Computed values

compound	symmetry	theory	remark	energy relative to the composition-weighted average of LaZnAl and LaZnIn in their C2/m forms [meV per atom]
La4Zn4AlIn3	Pm, monoclinic	WC	doubtful: it includes the strain energy of another functional's geometry	3.598